At the r²SCAN+rVV10 level, BaYGaS4 in P21/m shows a theoretical direct gap E_g^dir of 2.32 eV. According to HSE, Cs2RhBr2F4 in I4/mmm has a theoretical direct gap E_g^dir of 1.71 eV.